DFT results

Q: What does PBEsol on HSE06 geometries give for a substitutional Cr impurity at the Sn site (CrSn) in cassiterite (tin dioxide) (charge +2, spin 1, about C2v symmetry, nucleus: Cr with 6 O at 1.67 to 2.26 Å, part of the defect and with the most spin) (remark: transition-metal guests' couplings missed their lab check; the orbital term is left out, and may be large)?
A: The ⁵³Cr isotropic HFCC a_iso is 12.6 MHz and the b(⁵³Cr) (hyperfine convention A∥ = a_iso + 2b) is 12.5 MHz.